DFT results

1. LaIrSbO(100) slab [P4/nmm], 8.4 Å film: vdW-DF-C09 (remark: doubtful: it includes the strain energy of another functional's geometry) surface energy 1.38 J/m²
2. Sc3AsS2 [C2/m]: HSE03 volume 18.5 Å³ per atom
3. Cd2OS [Cmc21], V_Cd (q = 0) defect (4-fold site), 32-atom cell, from the pure elements: HSE (remark: doubtful: it includes the strain energy of another functional's geometry) defect formation energy 4.96 eV
4. Ta2WMo2 [Fmm2]: EAM (force field) lowest optical phonon at the zone centre (negative if imaginary) 64.09 cm⁻¹
5. HgZnSe2 [Pmn21], neutral Se vacancy (next to 1 Hg and 3 Zn), 32-atom cell: HSE calculated widest gap near the Fermi level 1.323 eV, calculated gap between filled and empty levels 1.323 eV
6. CoAl3(100) slab [P42/mnm], 15.5 Å film: r²SCAN density of states within about 0.2 eV of the Fermi level 0.415 states/eV per atom
7. Ta3MoZn8 [P3m1]: r²SCAN density of states within about 0.4 eV of the Fermi level 0.342 states/eV per atom
8. La2YScO6 [Pm], V_La (q = 0) defect (site 2 of 2), 30-atom cell: LDA net spin moment of the cell 1 μB, largest spin moment on one atom 0.573 μB
9. La4GeBiTe2 [P2/m], Hf_La defect (next to 1 Bi, 2 Ge and 3 Te), 1 in 16: r²SCAN density of states within about 0.4 eV of the Fermi level 0.373 states/eV per atom
10. In3Sn [I4/mmm], Sb_Sn defect, 1 in 8: GGA-PBEsol (remark: doubtful) density of states within about 0.4 eV of the Fermi level 0.411 states/eV per atom
11. BaCu2O2 [I41/amd], Mn_Cu defect, 1 in 12: AM05 (remark: doubtful: it includes the strain energy of another functional's geometry) substitution energy 0.35 eV
12. CsAu2P [Cmcm], (110) surface, 8.7 Å film: HSE calculated smallest direct gap 1.482 eV